First-principles data

According to r2SCAN + spin-orbit coupling, Mo2IrB2 [Pnnm] (r2SCAN structure, axes c < a < b) has a mean Fermi velocity of 3.12 ×10⁵ m/s.
According to ωB97X-D3(BJ), gaseous Ru(C4H6)(CO) (name: (butadiene)(carbonyl)ruthenium) has a Hirshfeld charge on the Ru atom of 0.32 e, a Hirshfeld charge on the butadiene ligand of -0.18 e and a Hirshfeld charge on the carbonyl ligand of -0.15 e.
According to ωB97M-V//ωB97X-D3(BJ), the gas-phase dissociative electron attachment e⁻ + SiPhF3 → SiPhF2⁻ + F (remark: not checked against measurements) has a thermochemical threshold energy at 0 K of 5.03 eV.
According to rev-vdW-DF2//r2SCAN+rVV10, the reaction H2 → H* + H* (dissociative adsorption) on clean cobalt (0001) surface (0.84 nm² cell) (remark: not checked against measurements) has an adsorption energy before reaction (negative if bound) of -0.27 eV and a reaction energy (from the separated reactants to the product) of -0.98 eV.
At the r2SCAN with HSE06 band edges level, interstitial Cl in alpha-Ga2O3 [R-3c] (remark: a lower state may be missing; an unsure finite-size correction; the host's gap may be too narrow; the carriers probably lie mostly on the host's atoms) shows a transition level above valence band (+3/+1) of 1.52 eV and a transition level below conduction band (+3/+1) of 3.11 eV.
According to r2SCAN, V_O-La_Al in sapphire (Al2O3) (charge 0) (remark: such values missed their lab check) has an initial-state O 1s binding-energy shift from the perfect crystal (one atom 3.2 Å from the defect's centre, the lower in value of 2 sorts there) of -0.54 eV, an initial-state O 1s binding-energy shift from the perfect crystal (one atom 3.2 Å from the defect's centre, the higher in value of 2 sorts there) of 0.11 eV, an initial-state O 1s binding-energy shift from the perfect crystal (mean over 2 atoms 3.3 Å from the defect's centre) of 0.03 eV, an initial-state O 1s binding-energy shift from the perfect crystal (one atom 4.5 Å from the defect's centre) of -0.30 eV and an initial-state O 1s binding-energy shift from the perfect crystal (one atom 4.9 Å from the defect's centre) of -0.33 eV.
At the r2SCAN level, a single H substituting for one O in amorphous Ga–Zn oxide of composition Ga:Zn = 2:1 (charge +1, with H bonded to Ga at 1.59 Å, Zn at 1.92 Å, and 2.46 Å from the nearest O) (remark: a learned potential made the glass; this method's wavenumbers just missed their lab check) shows a highest harmonic wavenumber of H of 1863 cm-1 and a Bader charge of H of -0.44 e.
According to ωB97M-V//ωB97X-D3(BJ), the gas-phase dissociation YHEt2⁺ (rearranged) → YEt2⁺ + H (remark: not checked against measurements) has a dissociation energy at 0 K of 0.97 eV.
At the harmonic transition-state theory on optB88-vdW//rev-vdW-DF2 level, Mo(NH)Br4* → Mo(NH)Br3* + Br* on the Mo/N-terminated β-Mo2N(001) surface (remark: the same calculation in rev-vdW-DF2 missed its lab check on barriers; the program warned about an electronic state) shows a log10 of the backward rate constant in s⁻¹ (300 °C, per site at unit coverages) of 1.9.
At the ωB97X-D3(BJ) level, gaseous TaF4(OSiMe3)⁻ (doublet, anion of: tetrafluoro(trimethylsiloxo)tantalum) shows a shortest Ta-F distance (center to ligand) of 1.930 Å, a longest Ta-F distance (center to ligand) of 1.978 Å, a Ta-O distance of 1.961 Å, a smallest F-Ta-F angle of 84 degrees, a largest F-Ta-F angle of 157 degrees and a smallest F-Ta-O angle of 84 degrees.
At the HSE06 + one-dimensional multiphonon theory level, Pb_Si in α-quartz SiO2 (net spin 0 μB at charge 0 and 1 μB at charge -1) (remark: depends on where the coupling is taken; such values missed their lab check badly, and real capture can be far faster) shows a direct multiphonon capture cross-section at 300 K (electron capture at charge 0) of 2.9e-20 cm², a direct multiphonon capture cross-section at 150 K (electron capture at charge 0) of 1.5e-20 cm², a direct multiphonon capture cross-section at 450 K (electron capture at charge 0) of 6.8e-20 cm², a direct multiphonon capture coefficient at 300 K (electron capture at charge 0) of 4.9e-13 cm³/s and an activation energy of the capture cross-section near 300 K (electron capture at charge 0) of 0.04 eV.
According to harmonic transition-state theory on r2SCAN+rVV10//rev-vdW-DF2, the step in which adsorbed HCOOH and adsorbed F react to give adsorbed HCOO and adsorbed HF on W(110) (remark: the same calculation in rev-vdW-DF2 missed its lab check on barriers) has a log10 of the forward rate constant in s⁻¹ (200 °C, per site at unit coverages) of 8.8, a log10 of the forward rate constant in s⁻¹ (300 °C, per site at unit coverages) of 9.8 and a log10 of the forward rate constant in s⁻¹ (400 °C, per site at unit coverages) of 10.6.